First-principles data

1. Li7Zn4InSi4S16 [P2], (11-1) surface: r²SCAN (remark: perhaps lowered by a distortion) surface energy σ 0.28 J m⁻²
2. Pt3GaGe5 [Pmn21], (011) surface: r²SCAN surface energy σ 0.95 J m⁻²
3. Cd₄NaCs₃Te₆ [F222], (001) face: r²SCAN+rVV10 surface energy σ 0.27 J m⁻²
4. Ta₃B₂ [P4/mbm], (221) face: r²SCAN surface energy σ 3.52 J m⁻²
5. AlLi₃Sb₂ [Cmce], (111) face: r²SCAN+rVV10 surface energy σ 0.61 J m⁻²
6. HfFeCo [Imma], (013) surface: r²SCAN surface energy σ 2.53 J m⁻²
7. TlCO₃ [Cmcm], (113) face: GGA-PBEsol (remark: perhaps lowered by a distortion) surface energy σ 0.05 J m⁻²
8. GdLiSi₂N₄ [Pca2₁], (201) face: r²SCAN (remark: may be polar) surface energy σ 1.80 J m⁻²